Computed values

According to PBE, CaPd2Ge2 (I4/mmm, no. 139) has a density of states within about 0.4 eV of the Fermi level of 0.530 states/eV per atom.

At the r²SCAN level, a freestanding sheet of MoSeTe (Pmn2_1, no. 31) (4 layers) (remark: doubtful: the gap is so narrow that the bands may be crossed or inverted) shows a computed smallest direct gap of 0.067 eV.

According to PBE+D3(BJ), Hf2TeSe3 (P-3m1, no. 164) has a density of 7.824 g/cm³, a mean distance to the nearest neighbour of 2.702 Å, a lattice constant a of 7.501 Å, a lattice constant c of 6.285 Å and a mean distance from Te to its 3 nearest neighbours of 2.859 Å.

According to PBEsol, a (100) slab of Cs3BrI2 (Cmmm, no. 65) (9.4 Å film) has a computed smallest direct gap of 3.283 eV.

At the PBE level, a (11-20) slab of NbSbF (R3m, no. 160) (7.6 Å film) shows a density of states within about 0.2 eV of the Fermi level of 0.619 states/eV per atom.

At the PBE+D3 level, a (111) slab of cubic sodium sulphide (3.8 Å film) shows an electron affinity of 1.0 eV.

At the PBEsol level, SiGe5N8 (R-3m, no. 166) shows a hole mass (harmonic mean over directions) of 0.763 m_e and an energy of mixing from Si3N4 and Ge3N4 in the Fd-3m structure of 3.990 meV/atom.

At the PBE+D3(BJ) level, a sheet of Sb2Te3 (Pnma) (2 layers) shows a cleavage energy of 0.5 J/m².

At the MACE-MPA-0 (machine-learned potential) level, a (001) slab of perovskite lanthanum scandate (11.4 Å film) shows a surface energy of 1.1 J/m².

At the PBEsol level, substitutional P on the S site in a sheet of molybdenum disulphide (4.17% P) shows a computed widest gap near the Fermi level of 1.524 eV and a computed gap between filled and empty levels of 0.051 eV.

At the PBEsol level, a (10-10) slab of Si2CGe (P6_3mc, no. 186) (8.8 Å film) shows a work function of 5.1 eV.

According to MACE-MPA-0 (machine-learned potential), VMoW2O10 (Cm, no. 8) has a volume of 14 Å³ per atom.

According to LDA, a freestanding sheet of Sb2STe2 (R3m, no. 160) (2 layers) (remark: doubtful) has an ionization potential of 5.9 eV.

According to r²SCAN, Ag substituting for Mn in Cs2MnTe2 (C2/c) (1 in 6) has a computed widest gap near the Fermi level of 2.209 eV and a computed gap between filled and empty levels of 0.068 eV.

According to LDA, substitutional Sb on the Se site (site 1 of 3) in Cd2SSe (P3m1, no. 156) (1 in 9) (remark: doubtful: it includes the strain energy of another functional's geometry) has a substitution energy of 2.1 eV.

At the MEAM (force field) level, Co3NiAl4 (Im-3m) shows a shear modulus (Hill average) of 63.29 GPa, a Young's modulus (Hill average) of 168.4 GPa, an energy of mixing from CoAl and NiAl in the Pm-3m structure of 57.18 meV/atom, a Poisson's ratio (Hill average) of 0.331, a longitudinal speed of sound in a polycrystal of 6.418 km/s and a transverse speed of sound in a polycrystal of 3.227 km/s.